Calculated properties

With r2SCAN, we obtain for InGaZnO₄ (space group R3m) with 4% Ta substitution on the In sublattice (4.9×10²⁰ cm⁻³) (charge-neutral periodic doped supercell, Ga and Zn in different crystal layers, at the pristine r2SCAN lattice parameters) (remark: not checked against measurements) a mean linear lattice strain if the cell were freed of 0.132 %, a lattice strain along c if the cell were freed of 0.227 %, a lattice strain perpendicular to c if the cell were freed of 0.085 %, a linear lattice strain per dopant density of 2.70 Å³ and a calculated change in the band gap from the dopants' lattice strain alone of -0.018 eV. Calculations on γ-InSe:Cl (R3m) with 3.12% of Se replaced by Cl (5.3 × 10^20 cm^-3) (bulk layered crystal, periodic array of neutral dopants, site beside 3 In (in its layer's upper half, along z), at the undoped r2SCAN+rVV10 lattice) with r2SCAN+rVV10 (remark: not checked against measurements; rough, as the carriers share unlike valleys) yield a mean linear lattice strain if the cell were freed of 0.054 %, a lattice strain along c if the cell were freed of -0.145 %, a lattice strain perpendicular to c if the cell were freed of 0.153 %, a linear lattice strain per dopant density of 1.01 Å³ and a calculated change in the band gap from the dopants' lattice strain alone of -0.031 eV. Calculations on BP (F-43m) with 3.12% of the B atoms replaced by C (1.3×10²¹ cm⁻³) (periodic charge-neutral doping, pristine r2SCAN lattice constants) with r2SCAN (remark: not checked against measurements) yield a mean linear lattice strain if the cell were freed of -0.213 %, a linear lattice strain per dopant density of -1.59 Å³ and a calculated change in the band gap from the dopants' lattice strain alone of -0.009 eV. With r2SCAN, we obtain for Si3Ge (P-4m2) with N on 0.521% of the Si sites (1.9×10²⁰ cm⁻³) (ordered alloy, periodic array of neutral dopants, site beside 4 Si, at the undoped r2SCAN lattice, site symmetry m) (remark: not checked against measurements) a mean linear lattice strain if the cell were freed of -0.114 %, a lattice strain along c if the cell were freed of -0.123 %, a lattice strain perpendicular to c if the cell were freed of -0.109 %, a linear lattice strain per dopant density of -6.04 Å³ and a calculated change in the band gap from the dopants' lattice strain alone of -0.007 eV. With r2SCAN, we obtain for S-doped GaP (F-43m, 7.7×10²⁰ cm⁻³, 3.12% of P sites substituted) (periodic charge-neutral doping, pristine r2SCAN lattice constants) (remark: not checked against measurements; rough, as the carriers share unlike valleys) a mean linear lattice strain if the cell were freed of 0.008 %, a linear lattice strain per dopant density of 0.10 Å³ and a calculated change in the band gap from the dopants' lattice strain alone of 0.000 eV. Calculations on Pb-doped InAs (F-43m, 2.8×10²⁰ cm⁻³, 1.56% of In sites substituted) (neutral dopants in a periodic supercell, undoped r2SCAN+rVV10 lattice parameters) with r2SCAN (remark: not checked against measurements) yield a mean linear lattice strain if the cell were freed of 0.130 %, a linear lattice strain per dopant density of 4.67 Å³ and a calculated change in the band gap from the dopants' lattice strain alone of -0.021 eV. Calculations on GaP (F-43m) with 6.25% of the Ga atoms replaced by Be (1.5×10²¹ cm⁻³) (periodic charge-neutral doping, pristine r2SCAN lattice constants) with r2SCAN (remark: not checked against measurements) yield a mean linear lattice strain if the cell were freed of -0.574 %, a linear lattice strain per dopant density of -3.72 Å³ and a calculated change in the band gap from the dopants' lattice strain alone of -0.029 eV. Calculations on 2H-phase WSe₂ (P63/mmc) with 4.17% V-for-W substitution (dopant concentration 6.7×10²⁰ cm⁻³) (neutral impurities arranged periodically in the bulk layered host, at the pure host's r2SCAN+rVV10 lattice constants) with r2SCAN+rVV10 (remark: not checked against measurements; rough, as the carriers share unlike valleys) yield a mean linear lattice strain if the cell were freed of -0.133 %, a lattice strain along c if the cell were freed of -0.652 %, a lattice strain perpendicular to c if the cell were freed of 0.127 %, a linear lattice strain per dopant density of -1.98 Å³ and a calculated change in the band gap from the dopants' lattice strain alone of -0.032 eV.